Pb3HfTi2O9 (Cmmm, no. 65), at p = 6 GPa by r²SCAN -> cell volume per atom 12.5 Å3/atom